First-principles data

At the PBEsol on r²SCAN+rVV10 geometries level, an M-phase (P21/c) HfO₂ (1̄11) film with 6 layers of metal ions and vacuum on both sides (with 2 H2O taken up on each face, doped with 2 La for Hf and 1 O vacancy per 44 Å² cell, dopants in the outermost cation layer) (remark: not checked against measurements; includes a lasting rearrangement of the host; sensitive to the arrangement of H) shows a doping-induced shift of the dopant-side vacuum level relative to the far-side vacuum level of -0.27 eV.

At the LDA on r²SCAN+rVV10 geometries level, a free-standing (101) film of 6 cation layers cut from tetragonal (P42/nmc) ZrO2 (indexed on a 3.6 × 3.6 × 5.2 Å cell, with 2 H2O taken up on each face, doped with 1 Ge for Zr per 45 Å² cell, dopants in the outermost cation layer) (remark: not checked against measurements; sensitive to the arrangement of H) shows a doping-induced shift of the dopant-side vacuum level relative to the far-side vacuum level of 0.34 eV.

At the r²SCAN on r²SCAN+rVV10 geometries level, an M-phase (P21/c) Hf₀.₅Zr₀.₅O₂ (001) film with 6 layers of metal ions and vacuum on both sides (Hf and Zr in alternate planes, 2×1 cell, bare, doped with 2 Y for Hf and 1 O vacancy per 53 Å² cell, dopants in the middle layers) (remark: not checked against measurements; its sign can depend on which middle layer the dopants took) shows a change with doping in E_vac(high) − E_vac(low), with high and low denoting the faces as ranked before doping of 0.14 eV.

According to r²SCAN+rVV10, an M-phase (P21/c) Hf₀.₅Zr₀.₅O₂ (001) film with 6 layers of metal ions and vacuum on both sides (Hf and Zr in alternate planes, 2×1 cell, bare, doped with 1 Zn for Hf and 1 O vacancy per 53 Å² cell, dopants in the middle layers) (remark: not checked against measurements; its sign can depend on which middle layer the dopants took) has a change with doping in E_vac(high) − E_vac(low), with high and low denoting the faces as ranked before doping of 0.26 eV.